| compound | case | method | remark | q(E_F = E_VBM), a-InGaZnO4 [e] | thermodynamically stable charge state for E_F at the a-InGaZnO4 CBM [e] |
|---|---|---|---|---|---|
| V_O–H complex near the a-SiO2/a-InGaZnO4 interface, model 2 | 3.4 Å from interface 2 on the amorphous InGaZnO4 side | HSE | one site in one model; shallow levels aren't counted; the passivant doesn't stay bonded at the defect; includes a wider rearrangement of the stack; its depth differs with its charge | 3 | 1 |
| missing O atom with S added, near the boundary of amorphous Al2O3 on amorphous InGaZnO4 | 5.1 Å from interface 1 on the amorphous Al2O3 side | HISS | one site in one model; shallow levels aren't counted; includes a wider rearrangement of the stack | 4 | 0.00 |